Computed values

Sc$_2$InN (scandium indium nitride) (space group Cmcm, no. 63), (001) facet, 4.5 Å film / r2SCAN / density of states within about 0.2 eV of the Fermi energy 0.553 states/eV per atom
intermetallic Mg$_2$TiGa (space group P4/mmm, no. 123), neutral Xe$_{\mathrm{i}}$ defect, 32-atom cell, from the pure elements / HSE06 (remark: doubtful: it includes the strain energy of another functional's geometry) / energy of formation 9.04 eV
tetragonal LaVO$_4$, Au$_{\mathrm{V}}$ defect, 1 in 6 / HSE06 / lattice parameter a 7.459 Å / c lattice constant 6.590 Å / average distance from the dopant site to its 4 nearest neighbors 1.911 Å / volume change per atom 1.029 %
PdCrO4 (space group I41md) / MGGAC / density of states within about 0.4 eV of the Fermi energy 0.252 states/eV per atom / spin polarisation of the electronic states near the Fermi level 97.64 % / maximum site-projected spin moment 2.173 μ_B